{"formula": "amorphous Ga2O3", "case": "Ga atom (bonded to 4 O at 1.82 to 1.88 Å) (the 3rd highest in coupling of 3 such), defect-free, quenched sample 4", "xc": "r2SCAN with semicore states", "remark": "such values missed their lab check; a learned potential made the glass", "quadrupole coupling C_Q of ⁷¹Ga [MHz]": -16.8}
{"formula": "single F-for-O substitution in an amorphous oxide with cation composition In:Ga:Zn = 2:3:1", "xc": "HISS", "remark": "a learned potential made the glass; not checked against measurements; some of its traps are shallow in r2SCAN, and may ionise in a larger cell", "standard deviation over sites of the transition level (+1/-1) [eV]": 0.44}
{"formula": "7.6×10²⁰ cm⁻³ Te-doped SiC (polytype 3C, F-43m, C-site dopant fraction 1.56%)", "case": "periodic charge-neutral doping, pristine r2SCAN lattice constants, SOC not included", "xc": "LAK on r2SCAN geometries", "remark": "not checked against measurements", "shift of the valence band edge on doping (aligned at the host's cores) [eV]": 0.032, "spectral weight kept by the valence band edge [%]": 91, "share of the valence band edge on Te [%]": 7.3, "shift of the conduction band edge on doping (aligned at the host's cores) [eV]": -0.186, "spectral weight kept by the conduction band edge [%]": 97, "share of the conduction band edge on Te [%]": 2.6}
{"formula": "Cu₂O(100) surface bearing 5.6 bridging OH groups per nm², representing the native oxide of copper", "case": "reaction [C4H9O3P]H* + MoCl5 → [C4H9O3P]MoCl4* + HCl at a full inhibitor layer of butylphosphonic acid (bound by BuPO3H2 + OH* → PC4H10O3* + H2O; 5.6 per nm²), 10 Pa gas pressure, 1.43 nm² cell", "xc": "transition-state theory on r2SCAN+rVV10", "remark": "not checked against measurements; from a constrained structure, not a true saddle; the adsorbed precursor is ionized, so this holds only at about one per cell; with estimated vibrations", "Arrhenius activation energy of the reaction from the adsorbed state (400 °C) [eV]": 4.60, "log10 of the prefactor of the reaction from the adsorbed state in s⁻¹ (400 °C)": 13.1, "log10 of the rate constant of the reaction from the adsorbed state in s⁻¹ (400 °C)": -21.3}